DFT results

In the lab, undoped CuInSe2 (tetragonal, I-42d) shows a band gap of 1.01 eV (direct). Within HSE06, In-site Sc in alpha-CuInSe$_2$ (1 in 8) is found to have a computed maximum bandgap in the neighbourhood of the Fermi energy of 1.078 eV and a computed energy separation between the highest filled and lowest empty states of 1.078 eV.

Within r2SCAN, tetragonal Co$_2$PtPd(100) (P4/nmm, #129) (8.0 Å film) is found to have a density of states within about 0.2 eV of the Fermi energy of 0.913 states/eV per atom, a spin polarization near the Fermi level of -63.71 % and a maximum site-projected spin moment of 2.206 Bohr magnetons.

Within LDA, hexagonal MgZrSe$_2$(10$\bar{1}$0) (P6$_3$/mmc, #194) (9.6 Å film) (remark: doubtful: it includes the strain energy of another functional's geometry) is found to have a surface energy γ of 1.2 J/m2.

Within r2SCAN, a (110) film of NbRh2Al (about 8 Å thick) is found to have a WF of 4.6 eV.